Calculated properties

| Compound | Space group | Functional | Energy of formation [eV per atom] |
|---|---|---|---|
| MnCoNi2 | P4/mmm | PET-OMat-S (machine-learned potential) | -0.05 |
| Sc5SiS5 | C2/m | MACE-MPA-0 (machine-learned potential) | -1.69 |